First-principles data

CaAu3Sn3 (010) (P21/m), film 7.0 angstroms in thickness by LDA => density of states within about 0.2 eV of the Fermi level 0.318 states/eV per atom
ScZrBi (I4/mmm), neutral bismuth self-interstitial (Bi_i), 30-atom supercell by r2SCAN => largest shift of a host atom 0.650 Å
TaIrAl (P-62m) by LDA (remark: doubtful: it includes the strain energy of another functional's geometry) => formation energy -0.7 eV per atom
Ti2PSb (P63/mmc), tin replacing antimony (SnSb), on 1 of 8 sublattice sites by PBEsol+SOC => density of states within about 0.4 eV of the Fermi level 0.537 states/eV per atom
stannite Cu2CdGeS4 by PET-OMat-S+D3(BJ) (machine-learned potential) => elastic constant C44 36.38 GPa, Poisson's ratio (Hill average) 0.352, longitudinal speed of sound in a polycrystal 4.912 km/s, transverse speed of sound in a polycrystal 2.348 km/s, elastic Debye temperature 292.2 K
WMo2C3 (P-62m), neutral molybdenum-on-tungsten antisite defect (MoW), 36-atom supercell, elemental reference states by r2SCAN => formation energy 0.0 eV
ScNb2Al (P4/mmm), titanium replacing scandium (TiSc), on 1 of 8 sublattice sites by PET-OMAD-S (machine-learned potential) => substitution energy -0.2 eV
Sc3FeIn3Ge2 (10-10) (P-62m), film 6.1 angstroms in thickness by r2SCAN => work function 3.8 eV
CoPtPdNi (I-4m2), neutral carbon interstitial defect (C_i), 32-atom supercell by PBEsol (remark: doubtful) => net spin moment of the cell 23.3 μB
BaNi2Si (R-3m) by HISS => theoretical band gap 0.0 eV
AgCd2GaTe4 (I-42m) by HSE06 => theoretical widest gap near the Fermi level 1.342 eV, theoretical gap between filled and empty levels 1.342 eV
Mg2AgGeTe4 (I-42m), Si substituting for Ge, 1 in 5 by r2SCAN => substitution energy 0.0 eV
TiSiC2 (P-4m2) by MACE-MPA-0 (machine-learned potential) => lowest optical phonon at the zone centre (negative if imaginary) 119.0 cm⁻¹
Na3AuO2 (P42/mnm), Mn substituting for Au, 1 in 8 by r2SCAN+rVV10 => net spin moment of the cell 4 μB, largest spin moment on one atom 3.471 μB
Ru3PdAl4 (Pmmm), neutral palladium-on-aluminum antisite defect (PdAl) (next to 6 Al, 2 Pd and 6 Ru), 32-atom supercell by r2SCAN => density of states within about 0.4 eV of the Fermi level 0.474 states/eV per atom
Y4ScAs5 (I4/m) by r2SCAN => lattice constant a 9.102 Å, lattice constant c 5.771 Å